First-principles data

| Formula | System | Method | Remark | Result |
|---|---|---|---|---|
| the reaction cyclo[CH2CH2CH2CH2CH]* → cyclo[CH2CH2CH2CHCH]* + H* on W(110) | - | rev-vdW-DF2 | this method missed its lab check | activation barrier from the adsorbed reactant 0.19 eV |
| elementary step SiH2F* + * → SiH2* + F* on tetragonal MoSi2(112) with Si termination | - | optB88-vdW//rev-vdW-DF2 | the same calculation in rev-vdW-DF2 missed its lab check | activation barrier from the adsorbed reactant 0.74 eV |
| the reaction CH3C(CH2)OH* → CH3C(CH)OH* + H* on Mo(110) | - | RPBE//rev-vdW-DF2 | - | activation barrier from the adsorbed reactant 0.46 eV; energy of the transition state relative to the gas-phase reactant -0.24 eV |
| cyclo[C(CH2CH3)(SiH)CHCHCHCH](ads) → cyclo[C(CH2CH3)(Si)CHCHCHCH](ads) + H(ads) over Si-terminated CoSi2 (111) | - | RPBE//rev-vdW-DF2 | - | activation barrier from the adsorbed reactant 0.84 eV |
| *CH3C(CH2)NCCHN → *CH3C(CH)NCCHN + *H on the Al/Co-terminated CoAl(110) facet | - | rev-vdW-DF2 | this method missed its lab check | activation barrier from the adsorbed reactant 0.25 eV |
| *CHCHCH → *CHCHC + *H on the Hf/N-terminated HfN(100) facet | - | RPBE//rev-vdW-DF2 | the program warned about an electronic state; a much lower path may exist | activation barrier from the adsorbed reactant 1.80 eV |
| reaction Sc(Cp)* → Sc* + (Cp)* on Sc/Si-terminated ScSi(010) (axes c < a < b) | - | RPBE//rev-vdW-DF2 | the program warned about an electronic state; DFT didn't follow the whole path | activation barrier from the adsorbed reactant 1.36 eV |
| *CH3CCHCCH3 → *CH3CCHCCH2 + *H on the Al/Ir-terminated IrAl(110) facet | - | r2SCAN+rVV10//rev-vdW-DF2 | the same calculation in rev-vdW-DF2 missed its lab check | activation barrier from the adsorbed reactant 1.17 eV |
| elementary step OOH* + * → OH* + O* on Cu(111) | - | r2SCAN+rVV10//rev-vdW-DF2 | the same calculation in rev-vdW-DF2 missed its lab check | activation barrier from the adsorbed reactant 0.02 eV |
| MoO2Cl2* → MoO2Cl* + Cl* on the Mo/N-terminated β-Mo2N(001) surface | - | RPBE//rev-vdW-DF2 | it probably has a faster way to split | activation barrier from the adsorbed reactant 0.36 eV; energy of the transition state relative to the gas-phase reactant -3.23 eV |
| SiCl3OCH(CH2N(CH3)2)(CH3)* → dmap* + SiCl3* on Si-terminated NiSi2(111) | dmap: 1-dimethylamino-2-propoxide | RPBE//rev-vdW-DF2 | a lower path, on which other bonds change too, may exist; only an estimate, as no saddle converged; the reactant is unbound in this method, so this means little | activation barrier from the adsorbed reactant 2.16 eV |
| the reaction Rh(C2H4)* → Rh* + C2H4* on Al/Rh-terminated RhAl(110) | - | rev-vdW-DF2 | this method missed its lab check | activation barrier from the adsorbed reactant 0.63 eV |